DFT results

r²SCAN run on CsSb(PO4)2 in P-3 finished: mean Bader charge (Cs) = 0.92 e, mean Bader charge (Sb) = 3.26 e, mean Bader charge (P) = 3.88 e, mean Bader charge (O) = -1.49 e
r2SCAN+rVV10 run on C14H10F6N2 in P-1 finished: mean Bader charge (C) = 0.42 e, mean Bader charge (H) = 0.05 e, mean Bader charge (N) = -1.22 e, mean Bader charge (F) = -0.67 e
r²SCAN run on Ba13In2 in P-1 finished: mean Bader charge (Ba) = 0.35 e, mean Bader charge (In) = -2.25 e
r2SCAN+rVV10 run on ThTe2Br2 in C2/m finished: mean Bader charge (Th) = 2.19 e, mean Bader charge (Te) = -0.45 e, mean Bader charge (Br) = -0.65 e
r²SCAN run on HfZr2Pd4Sb4 in I-42m finished: mean Bader charge (Hf) = 1.77 e, mean Bader charge (Zr) = 1.69 e, mean Bader charge (Pd) = -1.01 e, mean Bader charge (Sb) = -0.28 e
r²SCAN run on La5Fe2Bi in Fmmm finished: mean Bader charge (La) = 0.92 e, mean Bader charge (Fe) = -1.42 e, mean Bader charge (Bi) = -1.74 e
r²SCAN run on LaMg5Zn2 in Immm finished: mean Bader charge (La) = 1.32 e, mean Bader charge (Mg) = 1.01 e, mean Bader charge (Zn) = -3.18 e
r²SCAN run on SrRh3Sn2 in P6/mmm finished: mean Bader charge (Sr) = 1.42 e, mean Bader charge (Rh) = -0.75 e, mean Bader charge (Sn) = 0.41 e
r²SCAN run on Ru2Sn3 in P-4c2 finished: mean Bader charge (Ru) = -0.64 e, mean Bader charge (Sn) = 0.42 e
r²SCAN run on Ca2LaNi2 in C2/c finished: mean Bader charge (Ca) = 1.09 e, mean Bader charge (La) = 0.98 e, mean Bader charge (Ni) = -1.44 e
r2SCAN+U run on RbBaPuO4 in I4mm finished: mean Bader charge (Rb) = 0.83 e, mean Bader charge (Ba) = 1.59 e, mean Bader charge (Pu) = 2.54 e, mean Bader charge (O) = -1.24 e
r²SCAN run on DyAgPb in P63mc finished: mean Bader charge (Dy) = 1.55 e, mean Bader charge (Ag) = -0.68 e, mean Bader charge (Pb) = -0.87 e
r2SCAN+rVV10 run on hexagonal close-packed Kr finished: mean Bader charge (Kr) = 0.00 e
r²SCAN run on ZnInAl in Pm finished: mean Bader charge (Zn) = -0.69 e, mean Bader charge (In) = -0.09 e, mean Bader charge (Al) = 0.78 e
r²SCAN run on La6WO12 in R-3 finished: mean Bader charge (La) = 2.14 e, mean Bader charge (W) = 3.14 e, mean Bader charge (O) = -1.33 e
r2SCAN+U run on K2NpTaO6 in Fm-3m finished: mean Bader charge (K) = 0.84 e, mean Bader charge (Np) = 2.74 e, mean Bader charge (Ta) = 3.03 e, mean Bader charge (O) = -1.24 e
r²SCAN run on anhydrite (CaSO4) finished: mean Bader charge (Ca) = 1.69 e, mean Bader charge (S) = 4.10 e, mean Bader charge (O) = -1.45 e
r²SCAN run on Pd3Ag2Au3 in Immm finished: mean Bader charge (Pd) = 0.02 e, mean Bader charge (Ag) = 0.19 e, mean Bader charge (Au) = -0.15 e
r2SCAN+U run on Sr2CoSnO6 in P4/mmm finished: mean Bader charge (Sr) = 1.64 e, mean Bader charge (Co) = 1.76 e, mean Bader charge (Sn) = 2.64 e, mean Bader charge (O) = -1.28 e
r²SCAN run on Ca3HfTa3N8 in R-3m finished: mean Bader charge (Ca) = 1.43 e, mean Bader charge (Hf) = 2.32 e, mean Bader charge (Ta) = 2.51 e, mean Bader charge (N) = -1.77 e
r²SCAN run on YCo3Ga2 in P6/mmm finished: mean Bader charge (Y) = 1.67 e, mean Bader charge (Co) = -0.45 e, mean Bader charge (Ga) = -0.16 e
r²SCAN run on Ti4CN3 in Pm-3m finished: mean Bader charge (Ti) = 1.83 e, mean Bader charge (C) = -1.92 e, mean Bader charge (N) = -1.81 e
r²SCAN run on K3PaF7 in Cm finished: mean Bader charge (K) = 0.90 e, mean Bader charge (Pa) = 2.90 e, mean Bader charge (F) = -0.80 e
r2SCAN+rVV10 run on LaSnSb2 in P4/mmm finished: mean Bader charge (La) = 1.47 e, mean Bader charge (Sn) = -0.08 e, mean Bader charge (Sb) = -0.69 e